First-principles data

Q: What does HSE06+SOC give for free carriers (electrons) in monoclinic AsOF in Cc?
A: The maximum power factor divided by relaxation time at 300 K is 22 ×10¹⁰ W/(m K² s), the maximum power factor divided by relaxation time at 600 K is 51 ×10¹⁰ W/(m K² s) and the maximum power factor divided by relaxation time at 900 K is 72 ×10¹⁰ W/(m K² s).

Task: estimate the r²SCAN+rVV10 result for Sr4SeS3 in P4/mmm.
Answer: average self-force constant of Sr 84 N/m, average self-force constant of Se 91 N/m and average self-force constant of S 76 N/m

Task: estimate the PBEsol+U result for rhombohedral scandium vanadium oxide (Sc3VO6) in R-3.
Answer: ε∞ 5.00, vibrational part of the static dielectric constant 10.2, index of refraction (n) 2.24, optical birefringence 0.049, normal-incidence reflectance below the band gap 0.146 and electronic contribution to the polarizability 15.5 Å³ per formula unit

Task: estimate the r²SCAN+SOC result for free carriers (electrons) in monoclinic lanthanum cobalt carbide (LaCoC2) in Cc (remark: The undoped crystal's own electrons and holes change the coefficient by 10 μV/K or more up to 10²⁰ per cm³ at 300 K, up to 10²¹ at 600 K and up to 10²¹ at 900 K, and the second set's often at heavier doping and lower temperature too. Those values hang on the gap, and on giving electrons and holes the same relaxation time. r2SCAN usually makes a gap too narrow. HSE06 gives these bands a gap of 0.31 eV).
Answer: maximum power factor divided by relaxation time at 300 K 18 ×10¹⁰ W/(m K² s), maximum power factor divided by relaxation time at 600 K 35 ×10¹⁰ W/(m K² s) and maximum power factor divided by relaxation time at 900 K 29 ×10¹⁰ W/(m K² s)